Formula	Space group	System	Theory	Remark	Result
C3 Hf2 Si3 Sn2	#160	using the Ge<sub>2</sub>Si<sub>3</sub>C<sub>3</sub>Sn<sub>2</sub> cell parameters	DFT-PBEsol	-	density of states within about 0.2 eV of the Fermi level 0.271 states/eV per atom
BeMg	P-6m2	at 8 GPa	PBE+D3(BJ)	doubtful	mean Fermi velocity 8.724 10⁵ m/s
ordered Sr<sub>0.5</sub>Ca<sub>0.5</sub>TiO<sub>3</sub>	#121	-1.6% (001) biaxial strain	DFT-PBEsol	-	volume 11 Å³ per atom
ordered CaZr<sub>0.5</sub>Ti<sub>0.5</sub>O<sub>3</sub>	#99	-	DFT-PBE	-	static permittivity 21
defect chalcopyrite HgGa2Se4	I-4	+1.5% uniaxial strain along [001], other dimensions held	DFT-PBEsol	-	hole mass (harmonic mean over directions) 0.214 m_e; energy relative to the unstrained cell 0.806 meV/atom; uniaxial stress, positive in tension 0.799 GPa
cubic perovskite strontium hafnium sulfide	-	-	DFT (LDA)	-	hole mass (harmonic mean over directions) 0.547 m_e
Cu3 Na1 O2	#166	-	SevenNet-l3i5 (machine-learned potential)	-	elastic constant C11 56.54 GPa; elastic constant C12 60.50 GPa; elastic constant C13 45.58 GPa; elastic constant C33 67.43 GPa; elastic constant C44 4.78 GPa
Ge1 Pt1 Ru3 Si3	#6	-	DFT-PBE	-	density of states within about 0.2 eV of the Fermi level 0.466 states/eV per atom